DFT results

r2SCAN meta-GGA predicts that an In atom (bonded to 5 O at 2.00 to 2.64 Å) in amorphous InGaZnO4 of low density (5.24 g/cm³) (defect-free, quenched sample 3) (remark: such values missed their lab check, which had only other elements; a learned potential made the glass) has a ¹¹⁵In C_Q of 357 MHz and an asymmetry parameter η of the electric field gradient tensor of 0.65.